DFT results

At the HSE06 level, CuNi5Al2 (I4/mmm) shows a density of states within about 0.2 eV of the Fermi level of 0.464 states/eV per atom.

According to SevenNet-0 (machine-learned potential), trigonal Y3PtCd2 (P-3m1, #164) has an energy of formation of -0.6 eV per atom.

At the PBEsol level, monoclinic Mg2Al2MnS6 (C2/m, #12) shows a volume of 18 Å³ per atom.

At the r2SCAN level, monoclinic Ba2CaTaO6 (C2/m, #12) (biaxially strained by -0.5% in the (001) plane) shows a volume of 15 Å³ per atom.

At the HSE06+D3(BJ) level, monoclinic C26H12Br4FeO2S12 (C2/c, #15) shows a largest spin moment on one atom of 3.988 μB.

At the vdW-DF-C09 level, monoclinic HfNb2MoC4 (C2/m, #12) (+1.5% strain along the [001] axis, no transverse cell relaxation) shows a density of states within about 0.2 eV of the Fermi level of 0.425 states/eV per atom, an energy relative to the unstrained cell of 3.992 meV/atom and a uniaxial stress, positive in tension of 7.388 GPa.

At the SevenNet-0 (machine-learned potential) level, rhombohedral Na4BaAs2 (R-3m, #166) (biaxially strained by +2% in the (10-10) plane) shows an energy relative to the unstrained cell of 2.207 meV/atom and a mean in-plane stress, positive in tension of 0.608 GPa.

At the LDA level, Ti3Co5 (P4/mmm) shows a density of states within about 0.2 eV of the Fermi level of 1.554 states/eV per atom, a spin polarisation near the Fermi level of -55.80 % and a largest spin moment on one atom of 1.214 μB.